Calculated properties

Task: estimate the PET-OMAD-S (machine-learned potential) result for Ta4NbC5 (space group I4/mmm) (remark: without LO-TO splitting).
Answer: highest-frequency Γ mode without LO–TO splitting 648 1/cm